DFT results

hexagonal Zr4ZnInC2 (P-6m2) by DFT-r2SCAN (remark: elastically unstable) → calculated density 6.66 g/cm³
MgCl2·10H2O (C2/m) by r2SCAN+rVV10 → calculated density 1.66 g/cm³
orthorhombic CsAuUTe3 (Cmcm) by r2SCAN+rVV10 → calculated density 7.49 g/cm³
monoclinic Zn2Ta2O7 (C2/c) by DFT-r2SCAN (remark: elastically unstable) → calculated density 6.76 g/cm³
tetragonal InGa8 (I4/mmm) by DFT-r2SCAN (remark: elastically unstable) → calculated density 6.59 g/cm³
tetragonal Mg(H2PO2)2·6H2O (P42/nmc) by r2SCAN+rVV10 → calculated density 1.65 g/cm³ [experimental value: Mg(H2PO2)2(H2O)6 (phase not stated): density = 1.59 g/cm³ (285.65 K)]
tetragonal Ga2Sn (I4/mmm) by DFT-r2SCAN (remark: elastically unstable) → calculated density 6.75 g/cm³
ABW-type LiZnPO4·H2O by DFT-r2SCAN → calculated density 2.88 g/cm³ [experimental value: density = 2.86 g/cm³ (zeolite ABW type, powder, 298 K, calculated from X-ray cell, X-ray Rietveld refinement)]
monoclinic In2Ga3Bi (C2/m) by DFT-r2SCAN (remark: elastically unstable) → calculated density 7.00 g/cm³
orthorhombic La3Sn5 (Cmcm) by DFT-r2SCAN → calculated density 7.13 g/cm³
tetragonal Sr12Al14O33 (I-4) by DFT-r2SCAN → calculated density 3.48 g/cm³
orthorhombic CrFe3B2 (Fmm2) by DFT-r2SCAN → calculated density 7.27 g/cm³
C12H12HoNaO12 (C2221) by r2SCAN+rVV10 → calculated density 2.36 g/cm³
Sr2ZnTeS5 (Cmc21) by DFT-r2SCAN → calculated density 4.08 g/cm³
orthorhombic SrCuV2O7 (Pnma) by DFT-r2SCAN → calculated density 4.16 g/cm³
monoclinic Ca3In2N4 (C2/c) by DFT-r2SCAN → calculated density 4.78 g/cm³
trigonal ZnTiN2 (P3m1) by DFT-r2SCAN → calculated density 5.54 g/cm³
NaLiYb2F8 (Cmcm) by DFT-r2SCAN → calculated density 5.98 g/cm³
CuPS3 (C2/m) by DFT-r2SCAN (remark: elastically unstable) → calculated density 2.95 g/cm³
NaSc(HPO4)2 (Cc) by DFT-r2SCAN → calculated density 2.66 g/cm³
IrPtB (Fdd2) by DFT-r2SCAN → calculated density 17.6 g/cm³
BaAg2Sb2 (I4/mmm) by r2SCAN+rVV10 → calculated density 7.28 g/cm³
La2Mg3Ru2 (C2/m) by DFT-r2SCAN (remark: elastically unstable) → calculated density 5.57 g/cm³
monoclinic Si2Se3S (Cm) by r2SCAN+rVV10 → calculated density 3.31 g/cm³